## orthorhombic C2 Ta1 W1 [Pmm2], ε_biax = +1% in the (001) plane
PET-OMAD-S (machine-learned potential) results
strain energy E_s: 4.483 meV per atom
mean biaxial stress (tension positive): 6.329 GPa

## rhombohedral ordered CoGe0.25Si0.75 [R3], ε_biax = -0.75% in the (0001) plane
DFT (r2SCAN) results
strain energy E_s: 1.665 meV per atom
mean biaxial stress (tension positive): -3.239 GPa

## Ge4Si [Imma], +1.5% biaxial strain in the (001) plane
GFN1-xTB (tight binding) results
strain energy E_s: 3.571 meV per atom
mean biaxial stress (tension positive): 1.562 GPa

## rhombohedral ordered Sc0.5Ga0.5N [R-3m], ε_biax = -1% in the (0001) plane
PET-OMat-S (machine-learned potential) results
strain energy E_s: 3.061 meV per atom
mean biaxial stress (tension positive): -4.654 GPa

## cubic Ga1 Mn3 N1 [Pm-3m], ε_biax = +1.5% in the (001) plane, all other strains zero
MACE-MPA-0 (machine-learned potential) results
strain energy E_s: 4.522 meV per atom
mean biaxial stress (tension positive): 4.252 GPa

## Ca2TiSiO6 [P4/mmm], +0.5% uniaxial strain along [110]
LAK results
strain energy E_s: 0.240 meV per atom
uniaxial normal stress (compression negative): 1.699 GPa

## beta-quartz SiO2, -0.5% [0001] uniaxial strain
DFT (PBE) results
strain energy E_s: 0.189 meV per atom
uniaxial normal stress (compression negative): -0.505 GPa

## defect chalcopyrite CdIn2Se4 [I-4], ε_biax = +1.2% in the (100) plane
DFT (PBE) results
strain energy E_s: 0.668 meV per atom
mean biaxial stress (tension positive): 0.399 GPa

## SiGe [Pm], -1% uniaxial strain along [001]
MACE-MPA-0 (machine-learned potential) results
strain energy E_s: 0.806 meV per atom
uniaxial normal stress (compression negative): -1.186 GPa

## tetragonal LaOBiS2, +1.5% axial strain along [110] at fixed cross-section
PBE+D3(BJ) results
strain energy E_s: 2.497 meV per atom
uniaxial normal stress (compression negative): 2.316 GPa

## monoclinic ordered Sn0.1Si0.4Ge0.5 [Cm], +2.4% axial strain along [001] at fixed cross-section
DFT (PBEsol) results
strain energy E_s: 6.094 meV per atom
uniaxial normal stress (compression negative): 3.593 GPa

## Pt1 Se3 Te1 Zr1, sheet, strained -2% along both in-plane axes
CHGNet 0.3.0 (machine-learned potential) results
strain energy E_s: 2.186 meV per atom
average in-plane stress σ_2D (+ tensile, − compressive): -0.504 N/m

## FePtPdNi [Pmmm], -1.2% biaxial strain in the (010) plane
PET-OMat-S (machine-learned potential) results
strain energy E_s: 2.818 meV per atom
mean biaxial stress (tension positive): -2.743 GPa

## 3R-MoSSe, ε_biax = -1% in the (0001) plane
GFN1-xTB (tight binding) results
remark: doubtful: it relaxed to a cell whose proportions differ from the given one's by over 8%
strain energy E_s: 1.974 meV per atom
mean biaxial stress (tension positive): -1.738 GPa

## orthorhombic Co1 Fe1 Ni2 [Pmma], ε_biax = +1.6% in the (001) plane
EAM (force field) results
strain energy E_s: 5.281 meV per atom
mean biaxial stress (tension positive): 4.629 GPa

## orthorhombic ordered Sn0.5Ge0.5O2 [Pmn2_1], +1.5% axial strain along [100] at fixed cross-section
MACE-MPA-0+D3(BJ) (machine-learned potential) results
strain energy E_s: 2.844 meV per atom
uniaxial normal stress (compression negative): 5.495 GPa